{"formula": "Rb2Co3Se4", "sg": "Fmmm, No. 69", "xc": "r²SCAN+rVV10", "a-axis electron effective mass [m₀]": 0.85, "effective electron mass in the b direction [m₀]": 2.2, "me*[001] [m₀]": 14}
{"formula": "Ba3Bi2WO9", "sg": "P-3c1", "xc": "r²SCAN", "electron mass m* in the basal (ab) plane [m₀]": 1.6, "me*[001] [m₀]": 2.6}
{"formula": "C40H32N2O4", "sg": "P-1, No. 2", "xc": "r²SCAN+rVV10", "effective electron mass at 18° to the [110] direction [m₀]": 15, "effective electron mass at 9° to the ab-plane normal [m₀]": 34, "effective electron mass at 19° to the [1−10] direction [m₀]": 36}
{"formula": "LiNbO3", "sg": "P2_1/c, No. 14", "xc": "r²SCAN", "electron effective mass at 2° from the c axis [m₀]": 3.8, "effective electron mass in the b direction [m₀]": 11, "me* at 2° from the (100) plane normal [m₀]": 25}
{"formula": "NaTl3(SeO3)2", "sg": "P-3m1", "xc": "r²SCAN", "electron mass m* in the basal (ab) plane [m₀]": 1.5, "me*[001] [m₀]": 0.85}
{"formula": "SrCa2(PO4)2", "sg": "R-3m", "xc": "r²SCAN", "electron mass m* in the basal (ab) plane [m₀]": 1.8, "me*[001] [m₀]": 1.4}
{"formula": "BaPuO2(TeO3)2", "sg": "C2/m, No. 12", "xc": "r²SCAN+rVV10", "effective electron mass in the b direction [m₀]": 2.2, "me*[001] [m₀]": 28}
{"formula": "Te2I", "sg": "Pnma", "xc": "r²SCAN+rVV10", "effective electron mass in the b direction [m₀]": 0.12, "me*[001] [m₀]": 0.42, "a-axis electron effective mass [m₀]": 1.4}